* tungsten, biaxially strained by -3% in the (001) plane: EAM (force field) strain-induced change in total energy 50.75 meV/atom, average in-plane stress (σxx + σyy)/2 (tensile > 0) -17.00 GPa